First-principles data

MoO2Cl2 adsorbed on CO-precovered Mo(110) with 10.7 CO per nm² (1.12 nm² surface supercell) was studied in RPBE//rev-vdW-DF2 (remark: the same calculation in rev-vdW-DF2 missed its lab check on clean surfaces; it may split as it lands), where its adsorption energy ΔE_ads (exothermic negative) equals 1.99 eV and its change in E_ads with respect to the pristine surface (positive = less strongly bound) equals 4.87 eV.
The V_B–Cl complex in hexagonal TiB2 (space group P6/mmm, No. 191) (3 B and 6 Ti around the chlorine atom) was studied in PBEsol on rescaled r2SCAN geometries (remark: not checked against measurements), where its binding energy of interstitial chlorine to the vacancy excluding ZPE (positive for attraction) equals 6.71 eV and its energy released when the vacancy captures an interstitial Cl atom (positive if exothermic, with r²SCAN zero-point correction) equals 6.75 eV.
A C atom (in C2H5Al; bonded to 2 H, C and Al) of reacted AlEt3 (split into C2H5Al (on Pt) and 2 × C2H5 (on Pt)) on bare Pt(111) slab (surface concentration Γ = 0.94 nm⁻²) was studied in r2SCAN ΔSCF on r2SCAN+rVV10 geometries (remark: not checked against measurements; other products may be lower), where its core-level C 1s binding-energy shift (relative to C bonded to 2 H, C and Al in gaseous AlEt3, after adding the adsorbate-free surface's work function) equals -0.25 eV, its initial-state part of the C 1s shift (relative to C bonded to 2 H, C and Al in gaseous AlEt3, after adding the adsorbate-free surface's work function) equals 1.68 eV and its final-state (screening) part of the C 1s shift (relative to C bonded to 2 H, C and Al in gaseous AlEt3, after adding the adsorbate-free surface's work function) equals -1.93 eV.
O-site Se in Al2MgO4 spinel was studied in r2SCAN meta-GGA (remark: this charge state isn't settled), where its distance between Se and its nearest neighbor O in the +3 charge state equals 1.85 angstrom, its Δr(Se) from the lattice site, q = +3 equals 0.96 angstrom, its distance between Se and its nearest neighbor Mg in the +2 charge state equals 2.45 angstrom and its Δr(Se) from the lattice site, q = +2 equals 0.69 angstrom.
Within r2SCAN+rVV10, a surface Ge atom (bonded to 3 Ge, and to N of the adsorbate; 0.4 Å below the adsorbate-free surface's top heavy atom; one of 3 alike) beside reacted Sn(NMe2)4 (split into C6H18N3Sn (on Ge) and C2H6N (on Ge)) on unpassivated germanium (100) in the p(2×2) tilted-dimer structure (surface concentration Γ = 0.78 nm⁻²) (remark: other products may be lower) is found to have a minimum Ge–Ge bond length of 2.47 angstrom, a longest Ge–Ge bond length of 2.55 angstrom and a r(Ge_surf–N_ads) of 1.87 angstrom.
the aqueous conversion of [Ce(C6H5O7)(H2O)5]⁺ (dodecahedral, singlet, ligand bound by 1 alcohol O and 2 carboxyl O, protonated at carboxyl O) to [Ce(C6H6O7)(OH)(H2O)3]⁺ (pentagonal bipyramidal, singlet, ligand bound by 1 alcohol O and 2 carboxyl O, protonated at carboxyl O ×2) (balanced by liquid water; ligand, in any protonation state: citrate) was studied in r2SCAN-D4/SMD//B3LYP-D4 with no outer waters (remark: not checked against measurements), where its standard free energy change ΔG° at 25 °C equals 18.6 kJ mol⁻¹.
Within DFT (PBEsol), layered hexagonal (held flat) GaN with P on 4.17% of the anion sites (stress-free, Ga48P2N46 cell) (remark: not checked against measurements) is found to have a ΔE vs. wurtzite (B4) of 485.6 meV per formula unit.
A N–F defect pair (N_O–F_O) in orthorhombic HfO2 (space group Pca21, No. 29) (charge +1, spin 1/2, on the O site with 3 Hf at a mean 2.10 Å and the O site with 3 Hf at a mean 2.10 Å, about C1 symmetry, nucleus: O with 4 Hf at 2.12 to 2.24 Å, 2.79 Å from the atom with the most spin) was studied in HSE06 hybrid DFT (remark: the electron may be partly the host's own), where its ¹⁷O isotropic hyperfine coupling constant equals -9.64 MHz, its ¹⁷O dipolar hyperfine coupling T (A∥ = a_iso + 2T) equals -4.02 MHz, its ¹⁷O quadrupole coupling constant equals -1.54 MHz, its nuclear quadrupole coupling asymmetry η equals 0.36, its Voronoi atomic spin population ρ equals 0.024 electrons and its net s-electron spin within the atom's projector augmented-wave sphere equals 0.001 electrons.
Within rev-vdW-DF2, the reaction (CH3)2NNH2* → CH3N(CH2)NH2* + H* on Ru(0001) precovered with 2.9 PF3 per nm² (1.02 nm² cell) (remark: this method missed its lab check on clean surfaces' barriers) is found to have an intrinsic activation energy of the surface step, from the adsorbed reactant of 0.69 eV and a ΔEa,app (covered − clean), with gas-phase reference states of -0.19 eV.
The etch step (*N)SiF3 + HF(g) + NH3(g) → *NH + NH3(g) + SiF4(g) (HF breaking the last Si-N back bond, with NH3 as the proton's relay; once the site has reacted with 2 HF) on NH2/NH-terminated a-Si3N4 (4.3 NH2 nm⁻², 4.3 NH nm⁻²) (four-coordinate Si site, Si-F = 1.57/1.58/1.59 Å and Si-N = 1.68 Å in the initial state, 1.68 Å bond dissociates, 1.16 nm² periodic cell) was studied in r2SCAN+rVV10 (remark: its edge-sharing tetrahedra may be unusually reactive; one patch of a glass that a learned potential made; one site of one small amorphous model; the reference surface relaxed to a lower form; the surface is metastable, as it has a lower form), where its new N-H bond length in the product equals 1.03 angstrom.
the homogeneous gas-phase protolytic reaction between Ta(CH3O)Cl4 and CH3OH producing Ta(CH3O)2Cl3 and HCl was studied in transition-state theory with Eckart tunneling on PW6B95-D3(BJ)//ωB97X-D3(BJ) (remark: the same calculation in ωB97M-V missed its lab check on rates; overstated, as the saddle lies below the reactants), where its log10 k at 100 °C (high-pressure limit, k in cm³ molecule⁻¹ s⁻¹) equals -14.1, its log10 k at 200 °C (high-pressure limit, k in cm³ molecule⁻¹ s⁻¹) equals -14.2, its log10 k at 300 °C (high-pressure limit, k in cm³ molecule⁻¹ s⁻¹) equals -14.3 and its log10 k at 400 °C (high-pressure limit, k in cm³ molecule⁻¹ s⁻¹) equals -14.3.
Within HSE06 on r2SCAN geometries, an O atom (neighbours Ga at 1.94 Å (which has 4 O), Zn at 2.00 Å (5 O), Zn at 2.03 Å (4 O), In at 2.17 Å (5 O); 2.52 Å from the defect) at an O vacancy (charge +2; the missing O was bonded to 1 In, 1 Ga and 2 Zn; nearest metals Ga at 2.2 Å, Zn at 2.2 Å, Zn at 2.3 Å, In at 2.5 Å and Zn at 2.9 Å) in In-Ga-Zn oxide (amorphous, 1:3:6 metal atomic ratio) (remark: such values missed their lab check; a learned potential made the glass) is found to have a NQCC C_Q for ¹⁷O of 3.47 MHz and an asymmetry parameter of the nuclear quadrupole interaction of 0.43.